Calculated properties

1. gadolinium–gallium co-doped tetragonal Hf0.5Zr0.5O2 (P42/nmc), on 6.25% and 6.25% of cation sites respectively, with 3.12% of O sites vacant as compensation, cell and ions relaxed to zero stress, single Hf14Zr14Gd2Ga2O62 SQS cell: DFT (LDA) (remark: not checked against measurements; 4f levels left out) calculated energy gap (counting any defect levels) 4.0 eV
2. amorphous indium-gallium oxide (1:1 In:Ga), O atom (neighbours Ga at 1.89 Å (which has 4 O), Ga at 1.92 Å (5 O), Ga at 2.08 Å (5 O), In at 2.30 Å (6 O); 2.45 Å from the defect) at an O vacancy holding two H (charge 0; as two H on metals; the missing O was bonded to 1 In and 2 Ga; nearest metals Ga at 1.9 Å, Ga at 2.0 Å, In at 2.2 Å, In at 3.2 Å and Ga at 3.2 Å): DFT-r2SCAN (remark: not checked against measurements; a learned potential made the glass; with the core hole its sign may differ) O 1s XPS binding energy shift (initial-state approximation) referenced to the mean of all O sites in the defect-free film 0.42 eV, ΔEB(O 1s, initial state) with respect to the same site in the defect-free cell 0.33 eV
3. gaseous CoO(OH)⁺, quartet, cation of: hydroxooxocobalt: ωB97X-D3(BJ) (remark: a ground state's spin is unsure) ZPE correction 0.382 eV, minimum harmonic frequency ω_min 18 cm^-1, highest normal-mode frequency (harmonic) 3815 cm^-1
4. gaseous Ga(allyl)3: PBE0-D3(BJ) shortest center-to-ligand Ga-C distance 1.981 angstrom, max. Ga-C bond length (central atom to ligand) 3.869 angstrom, IAO net atomic charge on the central gallium atom 0.88 e, net atomic charge of the central gallium atom by Bader partitioning 1.29 e
5. monoclinic (P21/c) ZrO2 with Mg on 3.12% of the cation sites and compensating vacancies on 1.56% of the O sites, clamped to the polar phase's (111) plane at 0% biaxial strain, in its own lowest orientation, one quasi-random Zr31MgO63 cell: DFT-PBEsol (remark: not checked against measurements; the monoclinic phase is strongly distorted) total energy difference with respect to the Pca2_1 ferroelectric film 33.2 meV per formula unit
6. single interstitial Rh atom in a-HfSiO4, net charge +1, Fermi energy at midgap, cell average over ground-state sites: DFT-r2SCAN (remark: not checked against measurements; a learned potential made the glass) formation energy in the Rh-rich limit (bulk Rh reference) 2.28 eV, solution energy relative to a free Rh atom -3.12 eV
7. gas-phase dissociation AlMe2(OSiH3) → AlMe(OSiH3) + CH3: PBE0-D3(BJ)//ωB97X-D3(BJ) (remark: not checked against measurements) bond dissociation energy D_0 3.38 eV
8. wolfram in #229, interstitial bromine atom (Br_i), ground-state configuration, Br in 5-fold W coordination, matrix W forced out of lattice positions, gaseous Br2 as bromine reservoir: r2SCAN+rVV10 on rescaled r2SCAN geometries (remark: not checked against measurements; the small cell strains the interstitial, raising its energy) energy of solution ΔE_sol (ZPE not included) 11.40 eV, impurity solution energy after r2SCAN zero-point correction 11.44 eV